Calculated properties

With DFT (PBEsol), we obtain for GaAl3O6 (R32) an energy relative to the R3 ordering of 1.841 meV per atom.